Computed values

| crystal | space group | case | theory | result |
|---|---|---|---|---|
| Ga₂PAs | F4̄3m, no. 216 | - | GGA-PBEsol | lattice constant a 11.10 Å; density 4.773 g/cm³; mean distance to the nearest neighbour 2.383 Å |
| Hf₃CrC₂N₂ | P4mm, no. 99 | -0.5% biaxial strain in the (001) plane | GGA-PBE | lattice constant a 3.202 Å; lattice constant c 8.992 Å; density 11.52 g/cm³; mean distance to the nearest neighbour 2.168 Å; shortest distance from C to its first shell of neighbours 2.097 Å; longest distance from C to its first shell of neighbours 2.416 Å |